Computed values

gaseous Mo(acac)3, name: tris(acetylacetonato)molybdenum by ωB97X-D3(BJ) => q_Hirshfeld(Mo) 0.63 e, Hirshfeld charge on each acetylacetonato ligand -0.21 e, spin population (Hirshfeld) of the molybdenum atom 2.46, Hirshfeld spin population on each acetylacetonato ligand 0.18